Simulation summary

Within PET-MAD-S 1.6 (machine-learned potential), Cd substituting for Al in BaCuZnAl (R3m) (1 in 8) is found to have a substitutional energy of 0.37 eV.
Pt substituting for Ir in VIrAl2 (Fm-3m) (1 in 8) was studied in PET-OMat-S (machine-learned potential), where its substitutional energy equals -0.23 eV.